Simulation summary

According to r2SCAN-D4/SMD//B3LYP-D4, the reaction of aqueous F⁻ and NH4⁺ with Si(SiH3)2(OH)-H that breaks its Si-H bond (a cluster representing silicon) (reactants plus 3 explicit H2O, preformed etchant complex conc. 1 M, associative mechanism) (remark: this method missed its lab check) has a ΔG‡(25 °C, largest rise from reactants or any earlier minimum) of 52.7 kJ mol⁻¹ and a decadic logarithm of the Eyring–Polanyi rate per bond in s⁻¹ at 25 °C with the pre-formed etchant complex at 1 mol dm⁻³ of 3.6.
According to HSE06 ΔSCF on r2SCAN+rVV10 geometries, a C atom (bonded to 3 H and C; one of 4 alike) of intact adsorbed SiH3(NiPr2) on monoclinic HfO2(-111) fluorinated to 18.3 F atoms/nm² (coverage = 0.76/nm2) (remark: not checked against measurements; the surface is metastable, as it has a lower form; a bond of the surface opens) has a C 1s binding energy minus that of C bonded to 3 H and C in gaseous SiH3(NiPr2) of -0.23 eV.
At the rev-vdW-DF2 level, scission of surface-bound Hf(NH2)(HF)F into surface-bound Hf(NH2)F and HF on the Hf/N termination of HfN(100) (remark: this method missed its lab check; freeing the products takes more than this barrier; a reactant or product has no intact minimum) shows a forward barrier Ea,fwd, referenced to the adsorbed reactant of 0.23 eV.
According to rev-vdW-DF2, an ordered monolayer of the alcohol C4H10O (R-OH → RO* + ½ H2, R = butyl) on bare Rh(111) (5.36 molecules per nm², 1 per cell) (remark: not checked against measurements) has a SAM formation energy per molecule vs the unfunctionalized surface and gas-phase precursor (negative if exothermic) of -0.48 eV, an area-normalised energy of reaction between the uncoated substrate and the vapour (negative when exothermic) of -2.6 eV/nm² and a bare-substrate work function of 5.46 eV.
According to HSE06 on r2SCAN+rVV10 geometries, polar orthorhombic ZrO2 (space group Pca2_1) with 12.5% of the cations replaced by La and 6.25% by Mo (stress-free, Zr26La4Mo2O64 SQS supercell, one configuration) (remark: not checked against measurements) has a calculated band gap Eg (counting any defect levels) of 3.21 eV.
At the ωB97X-D3(BJ) level, the gas-phase protolysis NiCl2 + CH3C(O)OH → Ni(CH3C(O)O)Cl + HCl shows a ΔS_rxn at 298 K and 1 bar of -1.4 J/(mol K) and a ΣZPE(products) − ΣZPE(reactants) of -13.1 kJ mol⁻¹.
According to HSE06, Cr on Ti's site in rutile TiO2 (space group P42/mnm) (charge 0, spin 1, about C2 symmetry, nucleus: O with 2 Ti at 1.93 to 1.96 Å and 1 Cr at 1.94 Å, 1.94 Å from the atom with the most spin, mean of 2 alike) has a smallest-magnitude principal value of the ¹⁷O hyperfine tensor of -1.14 MHz, a ¹⁷O HFC principal value Aii (second largest in magnitude) of 1.77 MHz, a largest-magnitude principal value of the ¹⁷O hyperfine tensor of 6.25 MHz and a core-polarization contribution to the ¹⁷O isotropic hyperfine coupling constant of -0.10 MHz.
At the HSE06 level, rhodium substituting for zirconium in HfZrO4 (space group Cmmm) (remark: a charge may not be stable; a further charge may be stable) shows a highest stable charge state of 2 e.
According to r2SCAN+rVV10, the reaction Ga(C2H5)3(g) + H* → Ga(C2H5)2* + C2H6(g) (exchange with a surface group; the molecule's C atom bonds to the surface group's H atom, and the rest of the molecule stays on the surface) at a surface P atom on H-covered 2×2 GaP(001) surface (each dimer carrying one hydrogen atom, supercell area 1.18 nm²) has a change in activation energy on including ZPE, with the adsorbed state as the initial state of -0.06 eV, a ZPE contribution to the saddle-point energy relative to the separated reactants of -0.06 eV, a change in the pre-reaction adsorption energy on including ZPE of 0.01 eV and a change in the reaction energy on including ZPE, for separated reactants going to separated products of 0.07 eV.
At the DD-r2SCAN level, nitrogen substituting for oxygen complexed with lithium substituting for zinc in InGaZnO4 (space group P2/m) (cation-ordered structure, O site coordinated by 2 Ga + 2 Zn, average distance 2.03 Å, total magnetic moment 2 μB for q = +2 and 1 μB for q = +1, metastable configuration for q = +1) (remark: one charge is never the lowest (negative U); such values missed their lab check) shows a vertical photoluminescence energy for electron capture at charge +2 of 0.65 eV, a vertical excitation energy from the defect level to the CBM, initial charge state +1 of 3.80 eV, a vertical emission energy for radiative capture of a hole by the defect in charge state +1 of 0.29 eV and a vertical excitation energy from the VBM to the defect level, initial charge state +2 of 3.44 eV.
According to PBEsol, the band of the symmetric C-H stretch of CH3 bonded to Si (3 modes per cell) at the reacting site before the step O-SiMe3* + GaMe3 → O-GaMe2* + SiMe4 (earlier: SiMe3(NMe2) binds at O-H and loses NMe2 as HNMe2) on SiO2(101) (α-cristobalite, 4.9 single silanols/nm²) (1.6 nm² supercell) (remark: such values missed their lab check in r2SCAN+rVV10) has a harmonic band position averaged over modes with intensities as weights of 2945 cm^-1.
According to ωB97M-V/SMD//B3LYP-D4, the reaction intermediate of HF attack, with H3O⁺, on the Ga-N bond of the GaN model cluster Ga(NH2)2(NH3)-NHGa(NH2)2(NH3) in water (3 further explicit waters, etchant at 1 mol/L, its parts already together, a path on which the metal first binds the new group; at this point: with the bond whole and a new group other than water on the metal) has a WBI(Ga–N_leaving) of 0.51, a net atomic charge of the gallium centre from intrinsic atomic orbitals of 1.24 e and an IAO atomic charge on the departing N atom of -0.91 e.